Simulation summary

harmonic transition-state theory on rev-vdW-DF2 run on dissociation of adsorbed O3 into adsorbed O2 and O on CH2CHCHCH2-precovered Ru(0001) (2.0 CH2CHCHCH2 per nm²), slab area 1.02 × 10⁻¹⁴ cm² per cell (remark: this method missed its lab check on clean surfaces' barriers; an adsorbed state may be short-lived; no saddle, as the path falls straight to the products; may be too fast, as any rise to the separated fragments isn't counted; a reactant or product has no intact minimum; further bonds break past the saddle) finished: log10 of the reverse rate constant in s⁻¹ at 300 °C, per site at unit coverages = -12.3
harmonic transition-state theory on optB88-vdW//rev-vdW-DF2 run on reaction of adsorbed Al(CH3)3 with adsorbed MoF6 to form adsorbed Al(CH3)3F and MoF5 on Mo(111) (remark: the same calculation in rev-vdW-DF2 missed its lab check on barriers; the path may rise further; only an estimate, as no saddle converged; further bonds break past the saddle) finished: log10 of the reverse rate constant in s⁻¹ at 300 °C, per site at unit coverages = 0.5